monoclinic ZrPtSe<sub>4</sub> [P2/c, No. 13] (biaxial ε<sub>∥</sub> = +1%, (100) plane) was studied in PBE+D3(BJ) (remark: without LO-TO splitting), where its highest Γ-point phonon frequency equals 254 cm^-1.

Within DFT (PBEsol), orthorhombic BaSrZr<sub>2</sub>O<sub>6</sub> [Amm2, No. 38] is found to have a theoretical density of 5.810 g/cm3, a mean distance to the closest neighbouring atom of 2.205 Å, an a-axis length of 8.307 Å, a unit-cell parameter b of 5.876 Å and a length of lattice vector c of 5.895 Å.

Within DFT (PBE), Hf3Mo2Ga3 [P63/mcm] is found to have a density of states N(E) averaged over approximately E<sub>F</sub> ± 0.4 eV of 0.501 states/eV per atom.

beta-silicon nitride [P6<sub>3</sub>/m, No. 176] (uniaxial [0001] strain of -1.5%) was studied in HSE06@PBE, where its calculated band gap E<sub>g</sub> equals 5.99 eV. As measured, unstrained Si3N4 (amorphous) has a band gap of 5.0 eV (298 K).

Within PBE+D3(BJ), a sheet of SnSSe is found to have a calculated band gap E<sub>g</sub> of 0.91 eV.

inverse spinel cadmium stannate [Imma, No. 74] was studied in DFT (r2SCAN), where its calculated direct gap E<sub>g</sub>,dir equals 0.671 eV.

Bi6TeSe5 [P3m1] (-1.5% biaxial strain in the (0001) plane) was studied in GFN1-xTB (tight binding), where its mean atomic volume equals 27.2 Å3/atom.

A sheet of MnTiCl6 (+2.4% biaxial strain in its plane) was studied in DFT (PBEsol), where its highest spin magnetic moment among all atomic sites equals 4.217 μB, its energy relative to the unstrained structure equals 2.329 meV/atom and its mean normal membrane stress (tension positive) equals 0.645 N/m.

A 2D slab of TiVHfS<sub>6</sub> was studied in DFT (PBE), where its density of states N(E) averaged over approximately E<sub>F</sub> ± 0.2 eV equals 0.445 states/eV per atom, its spin polarization near the Fermi level equals 70.46 % and its highest spin magnetic moment among all atomic sites equals 0.869 μB.

SnZnSSe [R3m] was studied in HSE06@PBE, where its calculated band gap E<sub>g</sub> equals 1.06 eV.

monoclinic FeCo<sub>4</sub> [C2/m, No. 12] (uniaxial [100] strain of +2%) was studied in optB88-vdW, where its density of states N(E) averaged over approximately E<sub>F</sub> ± 0.2 eV equals 1.039 states/eV per atom, its spin polarization near the Fermi level equals -64.69 % and its highest spin magnetic moment among all atomic sites equals 2.541 μB.

wurtzite aluminum antimonide (biaxial ε<sub>∥</sub> = +0.75%, (0001) plane) was studied in DFT (PBEsol) (remark: doubtful), where its ε<sub>s</sub> equals 13.2. As measured, unstrained AlSb (F-43m) has a static permittivity of 11 (300 K).